First-principles data

## In₂O₇Si₂ (space group C2/m)
r2SCAN meta-GGA results
Raman shift of the strongest line above 50 cm⁻¹: 177 cm⁻¹
Raman scattering efficiency of the strongest peak above 50 cm⁻¹: 15.3 10⁻⁹ per cm and steradian
Raman efficiency summed over all non-longitudinal modes above 50 cm⁻¹: 69.8 10⁻⁹ per cm and steradian
contribution of the strongest Raman mode to the total peak area above 50 cm⁻¹ (without longitudinal optical modes): 22 %

## Cs₂H₂Pd (space group I4/mmm)
DFT (PBEsol) results
Raman shift of the strongest line above 50 cm⁻¹: 84 cm⁻¹
Raman scattering efficiency of the strongest peak above 50 cm⁻¹: 880.5 10⁻⁹ per cm and steradian
Raman efficiency summed over all non-longitudinal modes above 50 cm⁻¹: 1511.2 10⁻⁹ per cm and steradian
contribution of the strongest Raman mode to the total peak area above 50 cm⁻¹ (without longitudinal optical modes): 58 %
highest Γ-point phonon frequency without LO–TO splitting: 1698 cm⁻¹

## ScGeS3 (space group R-3)
rev-vdW-DF2 results
Raman shift of the strongest line above 50 cm⁻¹: 285 cm⁻¹
highest Γ-point phonon frequency without LO–TO splitting: 364 cm⁻¹